Calculated properties

r2SCAN+rVV10 gives C₂₈H₂₈Br₂N₂O₁₂ (#2) an electric field gradient (EFG) Vzz at nitrogen nuclei of 2.12 ×10²¹ V/m², a ηQ(N) of 0.32, a magnitude of the N quadrupole coupling constant of 1.05 MHz, a highest nuclear quadrupole resonance frequency of nitrogen of 0.871 MHz, an electric field gradient (EFG) Vzz at bromine nuclei of 76.9 ×10²¹ V/m² and a ηQ(Br) of 0.16.
r2SCAN+U predicts that CaTiMo(PO₄)₃ (#161) has an electric field gradient (EFG) Vzz at phosphorus nuclei of 2.00 ×10²¹ V/m² and a ηQ(P) of 0.87.
r2SCAN+U predicts that BaSrCaFeO₆ (#216) has an electric field gradient (EFG) Vzz at barium nuclei of 0.00 ×10²¹ V/m², an electric field gradient (EFG) Vzz at strontium nuclei of 0.00 ×10²¹ V/m², an electric field gradient (EFG) Vzz at calcium nuclei of 0.00 ×10²¹ V/m², an electric field gradient (EFG) Vzz at iron nuclei of 0.00 ×10²¹ V/m², an electric field gradient (EFG) Vzz at oxygen nuclei of 6.20 ×10²¹ V/m² and a ηQ(O) of 0.28.
r2SCAN meta-GGA predicts that Li₄RhNbO₆ (#5) has an electric field gradient (EFG) Vzz at rhodium nuclei of -2.51 ×10²¹ V/m², a ηQ(Rh) of 0.04, an electric field gradient (EFG) Vzz at niobium nuclei of -1.72 ×10²¹ V/m², a ηQ(Nb) of 0.76, a magnitude of the Nb quadrupole coupling constant of 13.3 MHz and a highest nuclear quadrupole resonance frequency of niobium of 2.11 MHz.
r2SCAN meta-GGA gives Rh3InPbS2 (R-3m) an electric field gradient (EFG) Vzz at lead nuclei of -66.0 ×10²¹ V/m², a ηQ(Pb) of 0.00, an electric field gradient (EFG) Vzz at sulfur nuclei of -4.39 ×10²¹ V/m², a ηQ(S) of 0.00, a magnitude of the S quadrupole coupling constant of 7.37 MHz and a highest nuclear quadrupole resonance frequency of sulfur of 3.69 MHz.
r2SCAN meta-GGA gives WNi5Zn4 (P4/mmm) an electric field gradient (EFG) Vzz at tungsten nuclei of 4.06 ×10²¹ V/m² and a ηQ(W) of 0.00.
r2SCAN meta-GGA gives SrYIn₂ (#123) an electric field gradient (EFG) Vzz at indium nuclei of -3.85 ×10²¹ V/m², a ηQ(In) of 0.59, a magnitude of the In quadrupole coupling constant of 71.8 MHz and a highest nuclear quadrupole resonance frequency of indium of 11.6 MHz.
r2SCAN meta-GGA predicts that CaYPd₂Al₄ (#38) has an electric field gradient (EFG) Vzz at calcium nuclei of -2.51 ×10²¹ V/m², a ηQ(Ca) of 0.81, a magnitude of the Ca quadrupole coupling constant of 2.47 MHz, a highest nuclear quadrupole resonance frequency of calcium of 0.492 MHz, an electric field gradient (EFG) Vzz at yttrium nuclei of 7.89 ×10²¹ V/m² and a ηQ(Y) of 0.95.
r2SCAN meta-GGA predicts that Li₃Cu₂Ge₂ (#166) has an electric field gradient (EFG) Vzz at copper nuclei of 3.51 ×10²¹ V/m², a ηQ(Cu) of 0.00, a magnitude of the Cu quadrupole coupling constant of 18.7 MHz, a highest nuclear quadrupole resonance frequency of copper of 9.33 MHz, an electric field gradient (EFG) Vzz at germanium nuclei of 12.7 ×10²¹ V/m² and a ηQ(Ge) of 0.00.
r2SCAN meta-GGA gives Na₂Gd₂MgSi₄O₁₂F₂ (#14) an electric field gradient (EFG) Vzz at sodium nuclei of -1.09 ×10²¹ V/m², a ηQ(Na) of 0.38, a magnitude of the Na quadrupole coupling constant of 2.73 MHz, a highest nuclear quadrupole resonance frequency of sodium of 1.40 MHz, an electric field gradient (EFG) Vzz at gadolinium nuclei of 17.0 ×10²¹ V/m² and a ηQ(Gd) of 0.48.
r2SCAN+rVV10 predicts that TlSn₂Br₅ (#140) has an electric field gradient (EFG) Vzz at thallium nuclei of 1.49 ×10²¹ V/m², a ηQ(Tl) of 0.00, an electric field gradient (EFG) Vzz at tin nuclei of 11.5 ×10²¹ V/m² and a ηQ(Sn) of 0.69.
r2SCAN+rVV10 gives Cs₂SnAs₂ (#72) an electric field gradient (EFG) Vzz at cesium nuclei of 7.24 ×10²¹ V/m², a ηQ(Cs) of 0.80, a magnitude of the Cs quadrupole coupling constant of 0.600 MHz, a highest nuclear quadrupole resonance frequency of cesium of 0.120 MHz, an electric field gradient (EFG) Vzz at tin nuclei of -0.70 ×10²¹ V/m² and a ηQ(Sn) of 0.45.